Q: What does HSE06 give for copper on the silicon site (Cu(Si)) in 4H-SiC in P6₃mc (4H polytype, charge -1, spin 1, on the hexagonal site of Si, about C3v symmetry, nucleus: C with 3 Si at 1.84 to 1.85 Å and 1 Cu at 2.02 Å, 2.02 Å from the atom with the most spin, mean of 3 alike) (remark: not fully relaxed)?
A: The isotropic ¹³C hyperfine coupling a is 32.5 MHz, the axial ¹³C hyperfine coupling b (A∥ = a + 2b) is 14.6 MHz, the net spin on the atom (in its Voronoi cell) is 0.321 electrons, the net s spin on the atom (in its PAW sphere) is 0.015 electrons and the net p spin on the atom (in its PAW sphere) is 0.172 electrons.

Task: estimate the PBEsol on HSE06 geometries result for a divacancy (V2) (Vac(C)–Vac(C)) in cubic diamond (C) (charge 0, spin 1, about C2 symmetry, nucleus: C with 4 C at 1.54 to 1.55 Å, 2.43 Å from the atom with the most spin, mean of 2 alike) (remark: the ground state is unsure; may be spin-contaminated).
Answer: isotropic ¹³C hyperfine coupling a 8.56 MHz, axial ¹³C hyperfine coupling b (A∥ = a + 2b) 1.20 MHz and net spin on the atom (in its Voronoi cell) 0.019 electrons